DFT results

When Li2Mg2GeO5 (P2_1) is calculated with DD-r2SCANH with spin-orbit coupling, the offset of the lowest direct gap above the band gap computed with DD-r²SCANH is 0.00 eV.
We ran DD-r2SCANH with spin-orbit coupling on LaSbOSe2 (P2/c) and found that its offset of the lowest direct gap above the band gap computed with DD-r²SCANH is 0.00 eV.
When hafnium zirconate (P2_1) is calculated with DD-r2SCANH with spin-orbit coupling, the offset of the lowest direct gap above the band gap computed with DD-r²SCANH is 0.19 eV.
We ran DD-r2SCANH with spin-orbit coupling on Li2HfTeO6 (R3) and found that its offset of the lowest direct gap above the band gap computed with DD-r²SCANH is 0.39 eV.
We ran DD-r2SCANH on Ti2O3(SO4) (Pna2_1) and found that its offset of the lowest direct gap above the band gap computed with DD-r²SCANH is 0.02 eV.
We ran DD-r2SCANH on orthorhombic sodium borofluoride and found that its offset of the lowest direct gap above the band gap computed with DD-r²SCANH is 0.20 eV.
When NaBaAs (P6_3mc) is calculated with DD-r2SCANH with spin-orbit coupling, the offset of the lowest direct gap above the band gap computed with DD-r²SCANH is 0.31 eV.
When Au3AsSe3 (R3c) is calculated with DD-r2SCANH with spin-orbit coupling, the offset of the lowest direct gap above the band gap computed with DD-r²SCANH is 0.26 eV.
When Cs2Hg6S7 (P4_2nm) is calculated with DD-r2SCANH with spin-orbit coupling, the offset of the lowest direct gap above the band gap computed with DD-r²SCANH is 0.00 eV.
When NaLi(HSO4)2 (P1) is calculated with DD-r2SCANH, the offset of the lowest direct gap above the band gap computed with DD-r²SCANH is 0.22 eV.
We ran DD-r2SCANH on KSiBO4 (Cm) and found that its offset of the lowest direct gap above the band gap computed with DD-r²SCANH is 0.07 eV.
We ran DD-r2SCANH with spin-orbit coupling on cubic double perovskite strontium aluminum tantalate and found that its offset of the lowest direct gap above the band gap computed with DD-r²SCANH is 0.00 eV.
We ran DD-r2SCANH with spin-orbit coupling on Ba2LuNbO6 (C2/m) and found that its offset of the lowest direct gap above the band gap computed with DD-r²SCANH is 0.00 eV.
When Au4Br3Cl (Cmm2) is calculated with DD-r2SCANH with spin-orbit coupling, the offset of the lowest direct gap above the band gap computed with DD-r²SCANH is 0.00 eV.
We ran DD-r2SCANH with spin-orbit coupling on LiGeI3 (P3m1) and found that its offset of the lowest direct gap above the band gap computed with DD-r²SCANH is 0.00 eV.
We ran DD-r2SCANH with spin-orbit coupling on NaSr2TcO6 (P21/c) and found that its offset of the lowest direct gap above the band gap computed with DD-r²SCANH is 0.10 eV.
When CaMgSiO4 (P-1) is calculated with DD-r2SCANH, the offset of the lowest direct gap above the band gap computed with DD-r²SCANH is 0.05 eV.
When Be2(CO3)F2 (Cmm2) is calculated with DD-r2SCANH, the offset of the lowest direct gap above the band gap computed with DD-r²SCANH is 0.46 eV.
We ran DD-r2SCANH with spin-orbit coupling on KRhS2 (R-3m) and found that its offset of the lowest direct gap above the band gap computed with DD-r²SCANH is 0.19 eV.
When cubic magnesium fluorozirconate is calculated with DD-r2SCANH with spin-orbit coupling, the offset of the lowest direct gap above the band gap computed with DD-r²SCANH is 0.00 eV.
When CsKAs2O6 (P21) is calculated with DD-r2SCANH with spin-orbit coupling, the offset of the lowest direct gap above the band gap computed with DD-r²SCANH is 0.00 eV.
When caesium magnesium chloride (P6_3/mmc) is calculated with DD-r2SCANH with spin-orbit coupling, the offset of the lowest direct gap above the band gap computed with DD-r²SCANH is 0.00 eV.
When Zn3SeO6 (R3) is calculated with DD-r2SCANH with spin-orbit coupling, the offset of the lowest direct gap above the band gap computed with DD-r²SCANH is 0.07 eV.
We ran DD-r2SCANH on anhydrous beryllium sulfate (Cc) and found that its offset of the lowest direct gap above the band gap computed with DD-r²SCANH is 0.03 eV.
When Li3Cu3V2O8 (Pm) is calculated with DD-r2SCANH with spin-orbit coupling, the offset of the lowest direct gap above the band gap computed with DD-r²SCANH is 0.00 eV.
We ran DD-r2SCANH with spin-orbit coupling on PTeO4F (Cc) and found that its offset of the lowest direct gap above the band gap computed with DD-r²SCANH is 0.10 eV.